First-principles data

gas-phase reaction PMe2(NHMe) → PMe2 + NHMe | ωB97M-V//PBE0-D3(BJ) (remark: not checked against measurements) | bond dissociation enthalpy at 298 K 319.7 kJ/mol | Gibbs energy of reaction at 298 K and 1 bar 266 kJ/mol | Gibbs energy of reaction at 500 K and 1 bar 230 kJ/mol | Gibbs energy of reaction at 700 K and 1 bar 195 kJ/mol
gas-phase reaction MnH(CO)5 → Mn(CO)5 + H | PBE0-D3(BJ) (remark: not checked against measurements) | bond dissociation enthalpy at 298 K 264.6 kJ/mol | reaction entropy at 298 K and 1 bar 121 J/(mol K)
the gas-phase reaction Se(iBu)2 → Se(iBu) + iBu | CCSD(T)//PBE0-D3(BJ) | bond dissociation enthalpy at 298 K 273.3 kJ/mol
the gas-phase reaction Ga(guan)3 → Ga(guan)2 + guan, guan: N,N'-diisopropyl-2-dimethylamidoguanidinato | r2SCAN-D4//PBE0-D3(BJ) (remark: not checked against measurements) | bond dissociation enthalpy at 298 K 297.3 kJ/mol
gas-phase reaction ScCl2(NCO) → ScCl2 + NCO | ωB97M(2)//PBE0-D3(BJ) (remark: not checked against measurements) | bond dissociation enthalpy at 298 K 504.0 kJ/mol
gas-phase reaction GaMe3(NH2Me) → GaMe3 + MeNH2 | ωB97M(2)//PBE0-D3(BJ) (remark: this method missed its lab check) | bond dissociation enthalpy at 298 K 80.5 kJ/mol
the gas-phase reaction Ti(MeCp)(NMe2)3 → Ti(MeCp)(NMe2)2 + NMe2 | r2SCAN-D4//PBE0-D3(BJ) (remark: not checked against measurements) | bond dissociation enthalpy at 298 K 272.3 kJ/mol
the gas-phase reaction Cr(CO)5(PF3) → Cr(CO)4(PF3) + CO | CCSD(T)//PBE0-D3(BJ) | bond dissociation enthalpy at 298 K 183.6 kJ/mol
gas-phase reaction Ba(OEt)2 → Ba(OEt) + OEt | ωB97M-V//PBE0-D3(BJ) (remark: not checked against measurements) | bond dissociation enthalpy at 298 K 387.7 kJ/mol | Gibbs energy of reaction at 298 K and 1 bar 340 kJ/mol | Gibbs energy of reaction at 500 K and 1 bar 305 kJ/mol | Gibbs energy of reaction at 700 K and 1 bar 269 kJ/mol
gas-phase reaction Mn(CO)4 → Mn(CO)3 + CO | r2SCAN-D4//PBE0-D3(BJ) (remark: this method missed its lab check; the functionals disagree widely; a ground state's spin is unsure) | bond dissociation enthalpy at 298 K 165.5 kJ/mol
gas-phase reaction B(CF3)3 → B(CF3)2 + CF3 | CCSD(T)//PBE0-D3(BJ) (remark: not checked against measurements) | bond dissociation enthalpy at 298 K 420.9 kJ/mol
gas-phase reaction GaH2(NCO) → GaH2 + NCO | ωB97M(2)//PBE0-D3(BJ) (remark: not checked against measurements) | bond dissociation enthalpy at 298 K 450.1 kJ/mol
gas-phase reaction BCl3(NMe3) → BCl3 + NMe3 | PBE0-D3(BJ) (remark: this method missed its lab check) | bond dissociation enthalpy at 298 K 126.9 kJ/mol | reaction entropy at 298 K and 1 bar 183 J/(mol K)
gas-phase reaction SbMe2(vinyl) → SbMe2 + vinyl | r2SCAN-D4//PBE0-D3(BJ) (remark: not checked against measurements) | bond dissociation enthalpy at 298 K 258.7 kJ/mol
gas-phase reaction TeH(vinyl) → TeH + vinyl | CCSD(T)//PBE0-D3(BJ) (remark: not checked against measurements; spin-orbit coupling is treated only roughly) | bond dissociation enthalpy at 298 K 255.5 kJ/mol
gas-phase reaction HfEtCl3 → HfCl3 + Et | ωB97M(2)//PBE0-D3(BJ) (remark: not checked against measurements) | bond dissociation enthalpy at 298 K 307.0 kJ/mol